DFT results

crystal  space group  case  theory  remark  result
Fd-3m Si(111) on P63/mmc Al5C3N(0001)  -  -  r2SCAN+rVV10  -  closest atomic contact across the interface 1.97 Å
hexagonal Ta2AlC (0001) on top of hexagonal manganese telluride (10-12), coincidence cell 2  -  -  r2SCAN+rVV10  this method failed a lab check: work of separation  work per unit area to separate the interface into two free surfaces 2.58 J m⁻²
B1 lithium hydride (100) on top of monoclinic lanthanum disilicate (001)  -  -  r2SCAN+rVV10  -  work per unit area to separate the interface into two free surfaces 0.751 J m⁻²; closest atomic contact across the interface 1.87 Å; interface dipole 0.0828 eV
bilayer with MoTeSe on top of hafnium nitride chloride  -  -  r2SCAN+rVV10 with HSE06 band edges  -  CBO (top layer relative to the bottom layer) -0.0617 eV
Ti3O  P312  -  r2SCAN  -  magnetization M 0.00 μB per atom
SrMgO2  P3_121, no. 152  partner: Ag(111), face: (0 1 2)  r2SCAN  -  r2SCAN work of adhesion to Ag(111) 0.77 J m⁻²
rhombohedral LiRhO2 (0001) with an orthorhombic hafnium monosilicide (110) overlayer  -  -  r2SCAN+rVV10 with HSE06 band edges  this method failed a lab check: a barrier's change between two metals on one substrate  electron barrier height 1.16 eV; hole barrier height 2.22 eV
cubic trimolybdenum silicide (110) on top of tetragonal AlInP2 (100) [zincblende (110)]  -  -  r2SCAN+rVV10  this method failed a lab check: work of separation  work per unit area to separate the interface into two free surfaces 3.34 J m⁻²
tetragonal lanthanum oxyfluoride (001) with a 3C-Ag (100) overlayer  -  -  r2SCAN+rVV10 with HSE06 band edges  this method failed a lab check: a barrier's change between two metals on one substrate  electron barrier height 3.46 eV; hole barrier height 2.94 eV
tetragonal bismuth oxychloride (001)/cubic perovskite potassium tantalate (100) heterostructure  -  -  r2SCAN+rVV10 with HSE06 band edges  -  VBO (film relative to the substrate) -2.51 eV; CBO (film relative to the substrate) -2.57 eV
zinc (0001)/Al-terminated 211 MAX-type Ti2AlC (0001) interface  -  -  r2SCAN+rVV10  -  reversible work per unit area to separate the interface into two free surfaces 1.73 J m⁻²; contact angle 0 degrees; interfacial distance 2.29 Å
CaHf0.25Sn0.75O3/CaSnO3 on SrTiO3(001)  -  -  a dielectric-dependent hybrid with spin–orbit coupling  this method failed a lab check: barrier for electrons  CBO (second layer relative to the first layer) -0.784 eV